barium gadolinium niobate (I4/m, #87) was studied in GGA-PBEsol, where its electronic permittivity equals 5.07.
strontium azide (Fddd, #70) was studied in B3LYP, where its electronic permittivity equals 2.70.
double perovskite lanthanum magnesium titanate was studied in HSE06, where its electronic permittivity equals 4.46.
Within PBE0, wurtzite cadmium sulphide is found to have an electronic permittivity of 5.05. In experiments on it, the electronic permittivity is 5.26.